DFT results

| formula | space group | method | result |
|---|---|---|---|
| Ni5O8 | R-3m | r2SCAN+U+rVV10 | theoretical density 5.32 g cm⁻³; energy relative to competing phases 73 meV/atom |
| xenotime-type ScAsO4 | - | r2SCAN+rVV10 | rigidity modulus 79 GPa; Young's modulus 204 GPa |
| RbGa3F8 | P4/nmm | DFT-HSE06 | theoretical minimum direct band gap 4.76 eV; theoretical band-gap energy (incl. SOC) 4.70 eV |
| Ti3C2O2 | R-3m | DFT-r2SCAN | magnetic moment per atom 0.00 μB per atom |
| Hg3Pb | Cmcm | DFT-r2SCAN | compression modulus 24 GPa |
| YMg5Zn14O(OH)20F19 | P1 | DFT-r2SCAN | compression modulus 104 GPa |
| Ta4Sn2C3 | P-3m1 | DFT-r2SCAN | enthalpy of formation -0.45 eV per atom |
| NbMoInB2 | Pmmn | r2SCAN+rVV10 | theoretical density 7.84 g cm⁻³; energy relative to competing phases 20 meV/atom; energy of cohesion 6.15 eV per atom; electronic density of states at the Fermi level N(EF) 0.35 per eV per atom |